Simulation summary

tetragonal Sr20Au7ScO32 in I-42m, #121 / r²SCANh / enthalpy of formation: -2.29 eV atom⁻¹
tetragonal Pr2MgPd2 in P4/mbm, #127 / DFT (r2SCAN) / enthalpy of formation: -0.71 eV atom⁻¹
TmRh3B in Pm-3m / DFT (r2SCAN) / enthalpy of formation: -0.89 eV atom⁻¹
BaSr3Zr4O12 in Pm / DFT (r2SCAN) / enthalpy of formation: -3.58 eV atom⁻¹